Computed values

According to PBEsol (partly with r²SCAN force constants) + T-matrix and Boltzmann transport, an O-for-As substitution in cubic boron monoarsenide (charge +1, O relaxed off the site, no free-carrier scattering, 1e20 defects/cm³) (remark: the same calculation in r2SCAN missed its lab check on dopants that give free carriers; from a small supercell, whose images affect the defect strongly) has a reduction of the lattice thermal conductivity at 300 K of 92 % and an added thermal resistivity at 300 K of 9.7 m K/kW.

At the r²SCAN+rVV10 level, the etch step (*O)3Si(CH3) + HF(g) + NH3(g) → (*O)2SiF(CH3) + *OH + NH3(g) (HF breaking the Si-O back bond, with NH3 as the proton's relay) on amorphous SiO2 functionalized with Si-CH3 at 4.1 groups per nm² (at the Si that starts bonded to O at 1.62, O at 1.64, O at 1.67 and C at 1.85 Å, whose 1.62 Å bond breaks, 1.45 nm² cell) (remark: this method missed its lab check on barriers; a better way to the gas may need less; may include the release of crowding strain; one patch of a glass that a learned potential made; one site of one small amorphous model) shows an overall barrier (largest rise from any state to a later one, desorption included) of 0.93 eV.

According to HSE06+D3(BJ)//r²SCAN+rVV10, Au_4 cluster on the clean m-HfO2(-111) surface (lowest form found, unreacted with the surface) (remark: the same calculation in r2SCAN+rVV10 missed its lab check; the flat form isn't level) has a binding energy per atom against isolated adatoms (positive if bound) of 1.22 eV, a binding energy per atom against free atoms (positive if bound) of 2.40 eV and an energy to split into adsorbed clusters of 2 and 2 atoms of 0.48 eV.

According to ωB97M-V/C-PCM//B3LYP-D4, Si-O hydrolysis of Si(NH2)(OH)2-OSiH3 (SiON cluster model) by H2O(l) (3 further explicit waters, in pure water, associative path) (remark: this method missed its lab check; probably overstates the barrier, as another protonated group would leave first) has a Gibbs energy barrier at 25 °C (largest rise from the reactants or any minimum reached first) of 70.6 kJ/mol and a log10 of the Eyring rate per bond in s⁻¹ (25 °C, in pure water) of 0.4.

At the HSE06 level, Ti on La's site in hexagonal La2O3 in P-3m1 (in its lowest form at each charge) (remark: not checked against measurements) shows a relaxation volume (charge +1, Fermi level at the valence band top) of -0.1 Å³, a relaxation volume (charge +1, Fermi level at the conduction band bottom) of 0.8 Å³, a slope of the formation energy with tensile biaxial strain in the (001) plane (charge +1, Fermi level at the valence band top) of 170 meV/% and a slope of the formation energy with tensile strain under uniaxial stress along [100] (charge +1, Fermi level at the valence band top) of 29 meV/%.

At the r²SCAN+rVV10 level, w-GaN:La with La at 33.3% of cation sites (stress-free, one quasi-random Ga32La16N48 cell) (remark: not checked against measurements) shows a lattice constant a of 3.431 Å and a lattice constant c of 5.520 Å.

At the harmonic transition-state theory on RPBE//rev-vdW-DF2 level, the reaction CpH* → (Cp)* + H* on Si-terminated tetragonal MoSi2(112) (remark: the surface itself rearranges) shows a log10 of the backward rate constant in s⁻¹ (300 °C, per site at unit coverages) of 6.7.

At the transition-state theory on RPBE//r²SCAN+rVV10 level, the etch step (*Si)2(*SiH)CF + HF(g) → (*Si)(*SiH)CHF + *SiF (HF breaking the C-Si back bond; C in place of the reacting Si atom) on Si(100)-2×1 with the dangling bond of every dimer atom saturated by one H (1.18 nm² cell) (remark: r2SCAN+rVV10 missed its lab check on barriers) shows a log10 of the rate of crossing the barrier in s⁻¹ (from the gas at 1 Torr, per free site, 25 °C) of -24.2, a log10 of the rate of crossing the barrier in s⁻¹ (from the gas at 1 Torr, per free site, 250 °C) of -12.5 and a log10 of the rate of crossing the barrier in s⁻¹ (from the gas at 1 Torr, per free site, 600 °C) of -6.2.

At the PBEsol level, Al at a Si site of the [001] Σ5 (210) symmetric tilt grain boundary in C1 (CaF2-type) NiSi2 (one solute atom per 1.30 nm²) (remark: not checked against measurements; the cut leaves faces that lie above the crystal's plain ones) shows a Rice-Wang change in the work of separation per solute atom (negative if embrittling) (solute at its most stable site on either fracture surface) of 0.29 eV.

At the RPBE//rev-vdW-DF2 level, the reaction CH2NH* → CH2N* + H* on Al-terminated Al3Ti(110) shows an activation barrier from the adsorbed reactant of 0.84 eV and an energy of the transition state relative to the gas-phase reactant of 0.03 eV.

At the HSE06 level, a C-for-N substitution in h-boron nitride in No. 194 (remark: not checked against measurements) shows a zero phonon line (electron capture at charge 0) of 3.03 eV, a relaxation energy (electron capture at charge 0) of 0.42 eV, a mean phonon energy (electron capture at charge 0) of 164 meV, a lower bound on the Huang Rhys factor (electron capture at charge 0) of 2.6, a classical barrier to nonradiative capture (electron capture at charge 0) of 4.01 eV and an emission peak if radiative (electron capture at charge 0) of 2.61 eV.

According to r²SCAN+rVV10//rev-vdW-DF2, atomic O adsorbed on Al-terminated θ-CuAl2(001) precovered with 10.9 O per nm² (1.46 nm² cell) (remark: the same calculation in rev-vdW-DF2 missed its lab check on clean surfaces; the surface itself rearranges; the layer rearranges into a higher form than its reference, and a lower one may exist; the layer has a lower arrangement that the search missed; may include a further rebuilding of the surface) has a formation energy (against H2O(g) and H2(g)) of -3.00 eV and a change in adsorption energy from the clean surface (positive if weaker) of -0.78 eV.

According to r²SCAN on HSE06 geometries, a Cu-for-Al substitution in alpha-aluminum(III) oxide in No. 167 (charge 0, spin 1, about C3 symmetry, nucleus: O with 4 Al at 1.86 to 1.97 Å, 4.66 Å from the atom with the most spin, mean of 3 alike) has a quadrupole coupling eQVzz/h of ¹⁷O of 2.22 MHz and a net spin on the atom (in its Voronoi cell) of 0.011 electrons.

At the TASK on r²SCAN geometries level, SnO2 (P42/mnm) with Sb on 6.25% of the Sn sites (1.7×10²¹ cm⁻³) (periodic array of neutral dopants, at the undoped r2SCAN lattice, no spin-orbit coupling) (remark: not checked against measurements) shows a Fermi level above the conduction band edge (undoped host with as many electrons in jellium) of 1.505 eV.

According to r²SCAN-D4/SMD//B3LYP-D4, aq. HO2⁻ oxidation of Si(SiH3)2(OH)-SiH3 (Si-Si bond, Si cluster model) (4 further explicit waters, etchant at 1 mol/L, multistep oxidation) (remark: this method missed its lab check) has a Gibbs energy barrier at 25 °C (largest rise from the reactants or any minimum reached first) of 39.8 kJ/mol and a log10 of the Eyring rate per bond in s⁻¹ (25 °C, 1 mol/L of etchant) of 5.8.

According to r²SCAN-D4/SMD//B3LYP-D4, the conversion of CH3COOH and Si(OH)3(NHSiH3) to Si(OH)3(OC(O)(CH3)) and SiH3(NH2) in aqueous medium (undissociated molecules at 1 mol/L in pure water, no explicit solvent) (remark: checked against only a few measurements) has a Gibbs energy of reaction at 25 °C of -15.8 kJ/mol.